When Cs1 F3 Hf1 O1 (P-62m, No. 189) is calculated with r2SCAN+rVV10, the formation energy is -3.7 eV per atom.
When Al1 Cs1 S2 (C2/c, No. 15) is calculated with r²SCAN, the mass per unit volume is 2.97 g/cm³, the signed distance to the hull of all other phases (positive above) is -80 meV/atom and the cohesion energy is 4.10 eV per atom.
When SrPtN (P42/mmc) is calculated with r2SCAN+rVV10, the atomic volume is 19 Å³ per atom.
When O20 Sc3 Ta3 Ti4 (Cmmm, No. 65) is calculated with r²SCAN (remark: without LO-TO splitting), the ω<sub>max</sub>(Γ) is 839 cm⁻¹.
We ran r2SCAN+rVV10 on Cl2 Cs1 I1 Sn1 (P4/mbm, No. 127) and found that its mass per unit volume is 4.05 g/cm³, its signed distance to the hull of all other phases (positive above) is 36 meV/atom and its cohesion energy is 3.13 eV per atom.
When Be4 C4 La1 Sc1 (P4/mmm, No. 123) is calculated with r²SCAN, the atomic volume is 9 Å³ per atom.
When Sr1 Zn5 (P6/mmm, No. 191) is calculated with r²SCAN, the highest zone-centre vibrational wavenumber excluding the longitudinal-optical (LO) shift is 214 cm⁻¹, the lowest optical phonon frequency is 94 cm⁻¹ and the vibrational frequency of strontium moving in phase with its own copies is 125 cm⁻¹.
When Ba1 Be1 Pb3 (Pm-3m, No. 221) is calculated with r²SCAN, the atomic volume is 30 Å³ per atom.